Q: What does RPBE give for the Σ9 (114)[1-10] symmetric tilt grain boundary in CsCl-type RhAl (remark: not checked against measurements)?
A: The grain boundary formation energy is 1.171 J/m².

Task: estimate the RPBE result for the Σ13 (320)[001] symmetric tilt grain boundary in L12 Al3Sc (remark: not checked against measurements; a lower structure may exist).
Answer: grain boundary formation energy 0.792 J/m²

Q: What does DFT-r2SCAN give for the asymmetric 48.6° grain boundary (2 -5 0)/(-14 -1 8) (Σ87) in bcc Mo (remark: not checked against measurements)?
A: The GBE is 2.3 J/m².

Task: estimate the DFT-r2SCAN result for the [1$\bar{2}$10](10$\bar{1}$3) symmetric tilt GB (tilt axis, then GB plane) in hcp Hf (remark: this method missed its lab check).
Answer: GBE 0.416 J/m² and excess volume per unit area 0.19 Å

Q: What does RPBE give for the Σ59 (553)[1-10] symmetric tilt grain boundary in fcc Ir (remark: the same calculation in r2SCAN missed its lab check)?
A: The grain boundary formation energy is 1.407 J/m².

Q: What does RPBE give for the [001] asymmetric tilt Σ5 (670)/(9$\bar{2}$0) GB of fcc-Al (remark: the same calculation in r2SCAN missed its lab check)?
A: The grain boundary formation energy is 0.524 J/m².

Task: estimate the RPBE result for the (102)[010] symmetric tilt GB in C11b-structured MoSi$_{2}$ (remark: not checked against measurements; a lower structure may exist).
Answer: grain boundary formation energy 1.848 J/m²

Q: What does DFT-r2SCAN give for the (32-52) twin boundary in WC-type WC (remark: not checked against measurements)?
A: The GBE is 3.666 J/m² and the excess volume per unit area is 0.29 Å.

Q: What does DFT-PBEsol give for the Σ13 (431)[-111] symmetric tilt grain boundary in fluorite CoSi2 (remark: not checked against measurements; may include another fault beside the boundary; a lower structure may exist)?
A: The grain boundary formation energy is 1.188 J/m².

Q: What does DFT-PBEsol give for the asymmetric 40.5° grain boundary (5 -14 3)/(-5 -13 6) (Σ23) in CsCl-type IrAl (remark: not checked against measurements)?
A: The GBE is 1.51 J/m².

Q: What does RPBE give for the Σ3 asymmetric tilt GB in fcc Rh, (7 7 $\bar{1}$1) plane of one grain facing ($\bar{5}$ $\bar{5}$ 13) of the other, tilt axis [1$\bar{1}$0] (remark: the same calculation in r2SCAN missed its lab check)?
A: The grain boundary formation energy is 1.041 J/m².

Q: What does DFT-r2SCAN give for the Σ19 (32-50)[0001] symmetric tilt grain boundary in hcp Ru (remark: this method missed its lab check; a lower structure may exist)?
A: The GBE is 1.664 J/m² and the excess volume per unit area is 0.21 Å.

Task: estimate the RPBE result for the (11-24) twin boundary in WC-type MoP (remark: not checked against measurements).
Answer: grain boundary formation energy 1.614 J/m²

Q: What does DFT-r2SCAN give for the Σ3 [1$\bar{1}$0] (77$\bar{2}$)/(1 1 10) asymmetrical tilt grain boundary in bcc tantalum (remark: this method missed its lab check)?
A: The GBE is 1.065 J/m² and the excess volume per unit area is 0.12 Å.

Task: estimate the DFT-r2SCAN result for the Σ17 (410)[001] symmetric tilt grain boundary in fcc Cu (remark: this method missed its lab check).
Answer: GBE 0.984 J/m² and excess volume per unit area 0.25 Å

Q: What does RPBE give for the Σ7 (321)[-111] symmetric tilt grain boundary in fcc Ag (remark: the same calculation in r2SCAN missed its lab check)?
A: The grain boundary formation energy is 0.422 J/m².

Task: estimate the DFT-PBEsol result for the Σ59 (7-13)[11-2] symmetric tilt grain boundary in fcc Au (remark: the same calculation in r2SCAN missed its lab check; a lower structure may exist).
Answer: grain boundary formation energy 0.593 J/m²

Q: What does DFT-PBEsol give for the Σ19 (331)[1-10] symmetric tilt grain boundary in diamond-cubic Ge (remark: not checked against measurements)?
A: The grain boundary formation energy is 0.226 J/m².

Task: estimate the DFT-PBEsol result for the (413) TB in C11b WSi$_{2}$ (remark: not checked against measurements).
Answer: grain boundary formation energy 2.230 J/m²

Q: What does DFT-PBEsol give for the asymmetric 52.2° grain boundary (5 -11 3)/(-5 -9 7) (Σ31) in CsCl-type RuAl (remark: not checked against measurements; a lower structure may exist)?
A: The GBE is 1.72 J/m².

Q: What does DFT-PBEsol give for the (122) twin boundary of MnP-structured NiSi (remark: not checked against measurements)?
A: The grain boundary formation energy is 0.986 J/m².

Q: What does DFT-r2SCAN give for the Σ21 (541)[-111] symmetric tilt grain boundary in CsCl-type NiAl (remark: not checked against measurements)?
A: The GBE is 1.245 J/m² and the excess volume per unit area is 0.21 Å.

Q: What does RPA give for the Σ11 (113)[1-10] symmetric tilt grain boundary in diamond-cubic Si (remark: not checked against measurements; a coarse k-mesh)?
A: The grain boundary formation energy is 0.533 J/m².

Q: What does DFT-r2SCAN give for the Σ57 (558)[1-10] symmetric tilt grain boundary in bcc W (remark: this method missed its lab check)?
A: The GBE is 2.291 J/m² and the excess volume per unit area is 0.21 Å.